Simulation summary

amorphous MoO3 with 4.1 OH/nm² (model of the native oxide on Mo), reaction O-H* + MoO2Cl2 → O-MoO2Cl* + HCl at a full inhibitor layer of 3-hexyne (bound by hexyne + H* → C6H11*; 2.7 per nm²), in-plane cell area 1.46 nm², pressure of the gas 10 Pa
functional: transition-state theory on optB88-vdW//r2SCAN+rVV10
remark: not checked against measurements; from a constrained structure, not a true saddle; one patch of a glass that a learned potential made; the products lie above the transition state; with estimated vibrations
Arrhenius activation energy E_a with the adsorbed state as initial state, T = 400 °C: 0.81 eV
lg(k/s⁻¹) for the reaction starting from the adsorbed state, 400 °C: 7.1
log10 of the reaction probability at 400 °C: -5.6

Ge-doped Σ5 (210)[001] symmetric tilt grain boundary of bcc Mo, areal solute density 1/0.89 nm⁻²
functional: DFT-PBEsol
remark: the same calculation in r2SCAN missed its lab check
minimum segregation energy over all sites, relative to a substitutional site in bulk Mo (negative if bound): -0.99 eV

amorphous Si40C44H60 (SiC:H, [H] = 42 at.%), reaction Si-C + H2O → Si-OH + H-C of one molecule with one Si-C bond, for cleavage of one typical Si–C bond of length 1.9 Å, Si center bound to 4 C, departing C bound to 2 H and 2 Si, angles at C of 106°, 108° and 109° to the bond
functional: r2SCAN+rVV10
remark: this method missed its lab check on reaction energies; the glass is a bond-switching model
change in Gibbs free energy on reaction at 1 bar per gaseous species and 25 °C: 1.41 eV
change in Gibbs free energy on reaction at 1 bar per gaseous species and 400 °C: 2.04 eV
change in Gibbs free energy on reaction at 1 bar per gaseous species and 900 °C: 2.84 eV

hydroxylated (-111) surface of monoclinic HfO2 with 2.3 terminal and 2.3 bridging OH groups per nm², surface Hf atom (bonded to 6 O, and to N of the adsorbate; 1.8 Å below the adsorbate-free surface's top heavy atom; one of 2 alike) beside the adsorbed product of the step O-Hf(NMe2)3* + O3 → O-Hf(NMe2)2(NMeCH2-OOOH)* (earlier: Hf(NMe2)4 binds at O-H and loses NMe2 as HNMe2), adsorbed at an areal density of 0.76/nm²
functional: HSE06 ΔSCF on r2SCAN+rVV10 geometries
remark: its lab check passed, but had no case like this; the product may have lower forms; less sure for a transition metal in a compound
Hf 4f7/2 core-level shift with respect to the substrate line: 0.07 eV

cubic Sc2O3 (space group Ia-3), P on Sc's site, on the 8a site with 6 O neighbours at a mean 2.12 Å
functional: DD-RSH-CAM
shortest P–O separation, defect charge +2: 1.75 angstrom
off-center distance of the P dopant, charge state +2: 0.00 angstrom
shortest P–O separation, defect charge 0: 1.64 angstrom
off-center distance of the P dopant, charge state 0: 0.50 angstrom

interstitial O in the subsurface of Si-terminated NiSi2(111), O coverage of 2.0 atoms/nm², most favorable site 2.58 to 5.16 Å beneath the surface
functional: rev-vdW-DF2
remark: this method missed its lab check on pure metals; a whole plane shifted sideways, so it may depend on the slab's size
energy change on absorbing O from H2O(g) and releasing H2(g) (negative if energetically favourable): 1.11 eV
ΔE vs. O(ads): 1.11 eV

Mn-doped Rh Σ5 (310)[001] symmetric tilt grain boundary (fcc), substitutional at the most compressed Rh site, one solute per 0.91 nm²
functional: DFT (r2SCAN)
remark: this method missed its lab check
segregation energy relative to a substitutional site in bulk Rh (negative = favorable segregation): -0.06 eV

Cr–Kr pair (neutral atoms, isolated), classical trajectories on the repulsive branch of the lowest potential curve found, Kr impinging on stationary Cr, laboratory impact energy
functional: scalar-relativistic r2SCAN
remark: not checked against measurements
nuclear stopping cross section at 261 eV: 501 eV Å²
nuclear stopping cross section at 783 eV: 907 eV Å²
nuclear stopping cross section at 2612 eV: 1570 eV Å²
nuclear stopping cross section at 7835 eV: 2320 eV Å²

polar orthorhombic (Pca21) ZrO2 with Mg on 3.12% of the cation sites and compensating vacancies on 1.56% of the O sites, (001) film at +2% biaxial strain, one quasi-random Zr31MgO63 cell, lowest unconstrained path found for polarization reversal in 32 formula units
functional: DFT-PBEsol
remark: not checked against measurements; the path passes a structure below both polar states; its saddle is one of uniform reversal
transition-state energy for polarization switching, relative to the initial polar state: 16.3 meV per formula unit

self-trapped hole center in the peroxide configuration (q = +2) in amorphous In-Ga-Zn oxide (4:1:1 cation ratio), localized within a few Å of an O site at the valence band maximum, originally coordinated by two Zn (1.91, 1.91 Å) and one In (2.12 Å)
functional: HSE06 (relaxed in HSE06)
remark: a learned potential made the glass; not checked against measurements, and a related check on crystals missed; one site in one model
effective U parameter (correlation energy): -0.54 eV

Ta (space group Im-3m, No. 229), Rh solute–vacancy exchange jump into a neighboring Ta site, jump vector (0.5, 0.5, 0.5) in fractional coordinates, jump length 2.86 Å
functional: PBEsol + a wind-force scattering model
remark: the same calculation in r2SCAN missed its lab check; its sign is often wrong in transition metals
wind effective charge–resistivity product K for current along the hop direction (negative if the atom is pushed with the electrons): 67 micro-ohm cm

SiCl3 transfer from adsorbed cyclo[C(CH2CH3)(SiCl3)CHCHCHCH] to the Ru/Si-terminated (110) surface of CsCl-type RuSi to leave adsorbed EtCp
functional: rev-vdW-DF2
remark: not checked against measurements
reaction energy relative to isolated adsorbed species, without coadsorbate interactions: -1.48 eV

Cu solute at the (10-11)[1-210] symmetrical tilt grain boundary in hcp Ru, areal solute density 1/0.66 nm⁻²
functional: DFT-PBEsol
remark: the same calculation in r2SCAN missed its lab check
minimum segregation energy over all sites, relative to a substitutional site in bulk Ru (negative if bound): -0.55 eV

hydroxylated monoclinic ZrO2(-111), with 4.5 bridging OH per nm², reaction O-H* + Zr(NMe2)4 → O-Zr(NMe2)3* + HNMe2 (Zr(NMe2)4 = tetrakis(dimethylamido)zirconium), 1.33 nm² cell
functional: HSE06-D3(BJ)//r2SCAN+rVV10
remark: r2SCAN+rVV10 missed its lab check on barriers; a lower path may exist; includes a rearrangement of the surface
activation energy E_a referenced to the adsorbed state: 0.45 eV

GaAs, hydrogen-vacancy pair (H_{i}–V_{Ga}), charge -1, spin 1/2, about Cs symmetry, nucleus: As with 3 Ga at 2.43 to 2.46 Å, with the most spin, mean of 2 alike
functional: hybrid DFT (HSE06)
remark: probably depends on the cell's size; the isotropic part lacks core polarization; in a test radical the isotropic part was over 25% off the all-electron value
⁷⁵As isotropic hyperfine coupling constant a_iso: 323 MHz
⁷⁵As anisotropic hyperfine constant b (A∥ = a + 2b): 87.7 MHz

dissociative electron attachment to gas-phase CoCl2(OH) producing CoCl2⁻ and OH
functional: B2GP-PLYP-D3(BJ)//ωB97X-D3(BJ)
remark: not checked against measurements; spin-contaminated
thermochemical threshold at 0 K: -0.94 eV

bare NiAl (110) substrate, surface Al atom (bonded to 6 Ni and 4 Al, and to O of the adsorbate; 0.1 Å above the adsorbate-free surface's top heavy atom) beside intact adsorbed H2O, adsorbed at an areal density of 1.08/nm²
functional: r2SCAN ΔSCF on r2SCAN+rVV10 geometries
remark: its lab check passed, but had no case like this
Al 2p3/2 core-level shift with respect to the substrate line: 0.43 eV
initial-state term of ΔE_B(Al 2p3/2) relative to the substrate line: 0.53 eV
Al 2p3/2 core-level shift from the substrate line (final-state part only): -0.10 eV

gas-phase dissociative ionization e⁻ + Nb(NtBu)(OH)3 → Nb(OH)3 + NtBu⁺ (rearranged) + 2 e⁻
functional: r2SCAN-D4//ωB97X-D3(BJ)
remark: not checked against measurements; a ground state's spin is unsure
thermochemical threshold at 0 K: 11.77 eV

gas-phase dissociative electron attachment e⁻ + In(NHMe)3 → In(NHMe)2⁻ + NHMe
functional: r2SCAN-D4//ωB97X-D3(BJ)
remark: not checked against measurements
thermochemical threshold at 0 K: 0.51 eV

Si, interstitial yttrium, charge +1, spin 1, about C3v symmetry, nucleus: Si with 4 Si at 2.34 to 2.54 Å and 1 Y at 2.82 Å, 2.82 Å from the atom with the most spin, mean of 3 alike
functional: r2SCAN on HSE06 geometries
remark: the ground state is unsure; the isotropic part lacks core polarization
²⁹Si a_iso: 0.47 MHz
axial component b of the ²⁹Si hyperfine tensor (A∥ = a + 2b): -2.09 MHz

gas-phase dissociative ionization e⁻ + YMe2(OH) → YMe2 + OH⁺ + 2 e⁻
functional: B2GP-PLYP-D3(BJ)//ωB97X-D3(BJ)
remark: not checked against measurements
thermochemical threshold at 0 K: 18.34 eV

thermal ALD of NiSi on Ni/Si-terminated NiSi(111) from NiCp2, then SiH3Cl, doses: 10 Pa for 2 s then 100 Pa for 10 s, with 5 s purges
functional: a mean-field microkinetic model on optB88-vdW//rev-vdW-DF2 (worse than guessing on published processes)
remark: this model missed its lab check; the model has no sink for the precursor's carbon, so any that stays limits growth; no growth of NiSi, with solid SiC favoured; that may be false, as this functional puts deposition too far uphill; not yet steady
net areal density of Ni atoms added per cycle at 200 °C: 0.00 atoms/nm²
net areal density of Si atoms added per cycle at 200 °C: 0.094 atoms/nm²

ZnO(10-10) (wurtzite, P6_3mc, clean surface), etch step CH3Cl(g) → CH3 (on 1 O) + Cl (on 2 Zn) (CH3Cl breaking its C-Cl bond), computational cell spanning 1.34 nm² in the surface plane
functional: transition-state theory on rev-vdW-DF2//r2SCAN+rVV10
remark: not checked against measurements
log10 of the rate of passage through the TS in s⁻¹ per free site from the gas-phase reactant at 1 Torr and 25 °C: -7.3
log10 of the rate of passage through the TS in s⁻¹ per free site from the gas-phase reactant at 1 Torr and 250 °C: -3.3
log10 of the rate of passage through the TS in s⁻¹ per free site from the gas-phase reactant at 1 Torr and 600 °C: -0.9
log10 k (k in s⁻¹, reaction from the adsorbed state, 25 °C): -7.3
log10 k (k in s⁻¹, reaction from the adsorbed state, 250 °C): 1.0
log10 k (k in s⁻¹, reaction from the adsorbed state, 600 °C): 5.5

bare RuAl(110), P atom (bonded to 3 H, and to Ru of the surface) of intact adsorbed PH3, coverage 1.00 per nm²
functional: RPBE ΔSCF on r2SCAN+rVV10 geometries
remark: its lab check passed, but had no case like this; at best metastable, as a reacted form is lower
P 2p3/2 core-electron binding energy (CEBE) from E_F on a scale anchored to one measured line: 130.58 eV

In-Ga-O in the amorphous phase (In:Ga at. ratio 1:1), In atom (with a share of the trapped electrons; neighbours O at 2.10, 2.17, 2.31 and 2.37 Å; nearest metal In at 2.78 Å; 2.68 Å from the defect) at interstitial H (charge -1; as a hydroxyl; nearest metals Ga at 2.5 Å, In at 2.7 Å, Ga at 2.8 Å, In at 3.1 Å and Ga at 3.3 Å)
functional: LAK ΔSCF on r2SCAN geometries
remark: not checked against measurements; a learned potential made the glass; it may ionize in a larger cell; metals trap two of the electrons, and in HSE06 such forms are almost never as stable as charge +1; includes a lasting rearrangement of the glass; without the cell's charged background, about 0.2 eV higher per unit of positive charge
In 3d core-level binding energy shift relative to the In average in the defect-free film: -0.78 eV

bare WC(0001), ending in W, reaction SiMe3(NMe2) → C5H14NSi* + H* (by C-H scission; SiMe3(NMe2) = (dimethylamino)trimethylsilane), 0.88 nm² cell, gas at 10 Pa
functional: transition-state theory on r2SCAN+rVV10
remark: this method missed its lab check on sticking probabilities; a lower, reacted state exists
common logarithm of the net per-site reaction rate in s⁻¹ at 150 °C, competition from other reactions ignored: 4.4
common logarithm of the net per-site reaction rate in s⁻¹ at 250 °C, competition from other reactions ignored: 4.3
common logarithm of the net per-site reaction rate in s⁻¹ at 350 °C, competition from other reactions ignored: 4.3
common logarithm of the net per-site reaction rate in s⁻¹ at 450 °C, competition from other reactions ignored: 4.0

single nickel atom on the clean, distorted (100) face of cubic TaN, unreacted with the surface
functional: r2SCAN+rVV10
remark: this method missed its lab check; the slab's magnetism may be an artefact; a soft, vacancy-free slab, unlike the real crystal
energy gain on adsorption of an isolated atom, E(slab) + E(free atom) − E(adatom/slab): 3.17 eV

amorphous phase of In-Ga-Zn-O with 2:1:3 cation stoichiometry, O atom (neighbours Zn at 1.85 Å (which has 3 O), Zn at 1.99 Å (4 O), In at 2.25 Å (6 O); 3.67 Å from the defect) at interstitial H (charge -1; as H on metal; nearest metals In at 1.8 Å, In at 2.5 Å, In at 2.9 Å, In at 3.2 Å and Zn at 3.3 Å)
functional: LAK on r2SCAN geometries
remark: such values missed their lab check; a learned potential made the glass; usually not the lowest form at this charge
¹⁷O quadrupole coupling C_Q (eQV_zz/h): 5.12 MHz
asymmetry η_Q of the quadrupole coupling tensor: 0.29

CuCl bulk (space group F-43m), etch reaction CuCl(s) + NH3(g) → Cu(NH2)(g) + HCl(g)
functional: HSE06-D3(BJ)//r2SCAN+rVV10
remark: only r2SCAN+rVV10 has a lab check's verdict
ΔE_rxn per atom removed (overall reaction): 4.07 eV

Ta3N5 (space group Cmcm, No. 63), interstitial chlorine, chemical potentials referenced to the elemental phases
functional: rev-vdW-DF2 with HSE06 band edges
remark: a lower state may be missing; not checked against measurements
E_form (E_F at midgap): 1.26 eV
stable charge state q at midgap E_F: -1 e

an isolated pair of neutral Se and Xe atoms, lowest electronic state found, classical scattering by the repulsive part of the potential, by centre-of-mass energy
functional: scalar-relativistic ωB97M-V
remark: not checked against measurements
transport cross-section σ_tr at E = 100 eV: 5.36 Å²
transport cross-section σ_tr at E = 300 eV: 3.29 Å²
transport cross-section σ_tr at E = 1000 eV: 1.79 Å²
transport cross-section σ_tr at E = 3000 eV: 0.932 Å²

unimolecular decomposition of the free AuBr cation to Br + Au⁺
functional: ωB97M-V//ωB97X-D3(BJ)
remark: not checked against measurements; includes a large, rough spin-orbit shift
ΔE_diss(0 K): 1.79 eV